| formula | space group | case | functional | remark | result |
|---|---|---|---|---|---|
| O3-lithium chromium oxide | - | - | PBEsol | not the ground state | net magnetic moment μ 0.75 μB per atom |
| NiAg₇ | Fm-3m | - | vdW-DF2 | doubtful: it includes the strain energy of another functional's geometry | ΔH_f 0.25 eV per atom |
| Ba₃MoN₃ | Cmcm | - | PBEsol | - | ΔH_f -0.78 eV per atom |
| NbPt2Se4Te2 | Cm | +1% uniaxial strain along [010] | HSE06 | - | DOS within ~0.2 eV of E_F 0.305 states/eV per atom |